GGA-PBEsol predicts that ordered Sn0.0625Si0.25Ge0.6875 [Pm, no. 6] has a V/N of 23 A^3/atom.
r2SCAN+D3(BJ) predicts that RbAu3O2 [P-3m1, no. 164] has a calculated lowest direct bandgap of 2.194 eV.
PBEsol+SOC gives rock-salt mercury sulfide [Fm-3m, no. 225] a density of states N(E) averaged over approximately EF ± 0.2 eV of 0.452 states/eV per atom and an average Fermi velocity of 5.742 10⁵ m/s.
HSE03 gives KTi2TaO6 [P4mm] (at 15 GPa) (remark: not the ground state) a total magnetic moment per atom of 0.2 μB per atom.
When Bi2Te3 (R-3m) is measured, the smallest direct gap is 0.18 eV. HSE06@PBE predicts that bismuth telluride (Bi2Te3) [R-3m, no. 166] has a calculated lowest direct bandgap of 0.535 eV.
r²SCAN gives HfPbSiGeO8 [Imm2] (remark: doubtful: it includes the strain energy of another functional's geometry) a formation energy from the elements of -2.3 eV atom⁻¹.
MACE-MPA-0 (machine-learned potential) gives ZrTaC2 [Pmm2, no. 25] ((010) in-plane biaxial strain of +0.5%) a V/N of 13 A^3/atom.
r²SCAN predicts that CePdGa6 [P4/mmm, no. 123] ((100) in-plane biaxial strain of -3%) (remark: doubtful: the average over energy may be far from the value at the Fermi level itself, and can even change the other way) has a density of states N(E) averaged over approximately EF ± 0.2 eV of 0.631 states/eV per atom.
r²SCAN gives LiGa3 [Pm-3m, no. 221] (lattice parameters set to LiAl3 values) (remark: without LO-TO splitting) a maximum zone-center phonon frequency (no LO-TO splitting) of 317 1/cm.
GGA-PBE gives RuNbO4 [Cmmm, no. 65] (applied [001]–[010] shear of +0.75%) a density of states N(E) averaged over approximately EF ± 0.2 eV of 0.563 states/eV per atom, a spin polarization around the Fermi energy of -45.48 %, a maximum local spin moment of 0.815 Bohr magnetons, a strain energy of 0.123 meV/atom and a shear stress τ of 0.463 GPa.
r²SCAN predicts that Ag7Mg [P-6m2, no. 187] (lattice parameters set to Li7Mg values) has a density of states N(E) averaged over approximately EF ± 0.2 eV of 0.334 states/eV per atom.
GGA-PBE predicts that Sn3Bi2 [Pn-3m, no. 224] (remark: doubtful) has a density of states N(E) averaged over approximately EF ± 0.2 eV of 0.358 states/eV per atom.